Computed values

formula & symmetry & case & theory & V/N [Å3/atom] \\
\hline
Sb2Po2S & R-3m & - & r²SCAN+rVV10 & 31 \\
Hf$_7$TiO$_{16}$ & P1, #1 & - & r2SCAN & 11 \\
Ca(V$_x$Sc$_{1-x}$)$_2$O$_4$ (x = 0.875) & P2$_1$/c, #14 & statistically disordered mixed crystal & r²SCAN+U & 11 \\
LaHo$_3$S$_6$ & P2$_1$/m, #11 & - & r2SCAN & 24 \\